Computed values

Crystal; Space group; Theory; Result; experiment
orthorhombic GaLaSe5Sr2; No. 36; r2SCAN+rVV10 shifted to the HSE06 gap; "zero-frequency electronic refractive index 2.47; electronic dielectric constant 6.10; index of refraction n for 589 nm light 2.72; long-wavelength birefringence 0.075; birefringence (λ = 589 nm) 0.182; threshold energy for direct absorption of 1 per micrometer 2.08 eV"; -
orthorhombic ordered K0.5Li0.5I; No. 63; r2SCAN+rVV10 shifted to the HSE06 gap; "zero-frequency electronic refractive index 1.79; electronic dielectric constant 3.20; index of refraction n for 589 nm light 1.83; long-wavelength birefringence 0.006; birefringence (λ = 589 nm) 0.005; constringence 27"; -
trigonal ZnS (zinc sulfide); No. 156; r2SCAN shifted to the HSE06 gap; "zero-frequency electronic refractive index 2.28; electronic dielectric constant 5.21; index of refraction n for 589 nm light 2.37; long-wavelength birefringence 0.006; birefringence (λ = 589 nm) 0.007; constringence 20"; "ZnS (cubic, F-43m): refractive index 2.35 (at 633 nm, bulk); ZnS (phase not stated): electronic permittivity 5; ZnS (wurtzite, P63mc): size of the birefringence 0.004 (single crystal, at 1400 nm)"
tetragonal Li2O7Ru2Sr; No. 139; r2SCAN shifted to the HSE06 gap; "zero-frequency electronic refractive index 2.82; electronic dielectric constant 7.95; index of refraction n for 589 nm light 3.37; long-wavelength birefringence 0.291; birefringence (λ = 589 nm) 0.618; threshold energy for direct absorption of 1 per micrometer 2.19 eV"; -